First-principles data

Task: estimate the transition-state theory on rev-vdW-DF2//r2SCAN+rVV10 result for the reaction O-H* + Hf(MeCp)2Me2 → O-Hf(MeCp)2Me* + CH4 (Hf(MeCp)2Me2 = dimethylbis(methylcyclopentadienyl)hafnium) at a full inhibitor layer of acetylacetone (enol) (bound by Hacac + OH* → C5H7O2* + H2O; 3.3 per nm²) on amorphous HfO2 surface with an OH density of 6.7 nm⁻² (1.19 nm² periodic slab, gas held at 10 Pa) (remark: not checked against measurements; from a constrained structure, not a true saddle; one patch of a glass that a learned potential made; with estimated vibrations).
Answer: log10 of the rate constant of the reaction from the adsorbed state in s⁻¹ (250 °C) -24.2

Q: What does transition-state theory on optB88-vdW//r2SCAN+rVV10 give for the reaction AlCl3 → AlCl3* (between the inhibitors) at a full inhibitor layer of butanethiol (bound by BuSH → C4H9S* + ½ H2; 6.1 per nm²), less one molecule per cell, on clean (110) surface of tungsten (1.48 nm² periodic slab, gas held at 10 Pa) (remark: not checked against measurements; from a constrained structure, not a true saddle; the inhibitors move aside, over an unknown barrier; the reference layer relaxed to a lower form; the top may be a constrained point on the way into the layer; with estimated vibrations)?
A: The log10 of the rate constant of the reaction from the adsorbed state in s⁻¹ (250 °C) is 3.8.

Q: What does transition-state theory on optB88-vdW//r2SCAN+rVV10 give for the reaction HfCpCl3 → Hf(C5H5)Cl2* + Cl* (HfCpCl3 = trichloro(cyclopentadienyl)hafnium) at a full inhibitor layer of acetylacetone (enol) (bound by Hacac → C5H7O2* + ½ H2; 2.5 per nm²) on clean (0001) surface of ruthenium (1.57 nm² periodic slab, gas held at 10 Pa) (remark: not checked against measurements; from a constrained structure, not a true saddle; the inhibitors move aside, over an unknown barrier; the top may be a constrained point on the way into the layer; with estimated vibrations)?
A: The log10 of the rate constant of the reaction from the adsorbed state in s⁻¹ (250 °C) is 0.8.

Q: What does transition-state theory on rev-vdW-DF2//r2SCAN+rVV10 give for the reaction [C2H3O2]* + Hf(OiPr)4 → OiPr* + [C2H3O2]Hf(OiPr)3* (Hf(OiPr)4 = tetraisopropoxohafnium) at a full inhibitor layer of acetic acid (bound by AcOH → C2H3O2* + ½ H2; 6.7 per nm²), less one molecule per cell, on clean (111) surface of copper (1.48 nm² periodic slab, gas held at 10 Pa) (remark: not checked against measurements; an unconfirmed saddle; with estimated vibrations)?
A: The log10 of the rate constant of the reaction from the adsorbed state in s⁻¹ (250 °C) is 3.0.

Task: estimate the transition-state theory on HSE06-D3(BJ)//r2SCAN+rVV10 result for the reaction [C4H9O3P]H* + Hf(MeCp)2Me(OMe) → [C4H9O3P]Hf(MeCp)2(OMe)* + CH4 (Hf(MeCp)2Me(OMe) = methoxo(methyl)bis(methylcyclopentadienyl)hafnium) at a full inhibitor layer of butylphosphonic acid (bound by BuPO3H2 + OH* → PC4H10O3* + H2O; 3.4 per nm²) on amorphous SiO2 with 4.1 OH per nm² (1.45 nm² cell, gas at 10 Pa) (remark: not checked against measurements; from a constrained structure, not a true saddle; one patch of a glass that a learned potential made; the slab has a lower form; the top may be a constrained point on the way into the layer; with estimated vibrations).
Answer: log10 of the rate constant of the reaction from the adsorbed state in s⁻¹ (250 °C) -3.0 and log10 of the reaction probability per collision (250 °C) -13.8

Q: What does transition-state theory on rev-vdW-DF2//r2SCAN+rVV10 give for the reaction Ru(cymene)(chd) → Ru(chd)* + cymene* (Ru(cymene)(chd) = (1,3-cyclohexadiene)(p-cymene)ruthenium) at a full inhibitor layer of acetic acid (bound by AcOH → C2H3O2* + ½ H2; 5.6 per nm²) on clean TiN(100) (1.78 nm² periodic slab, gas held at 10 Pa) (remark: not checked against measurements; a surface atom is drawn up, over an unknown barrier; from a constrained structure, not a true saddle; its electronic state is in doubt; the inhibitors move aside, over an unknown barrier; with estimated vibrations)?
A: The log10 of the rate constant of the reaction from the adsorbed state in s⁻¹ (250 °C) is -48.7.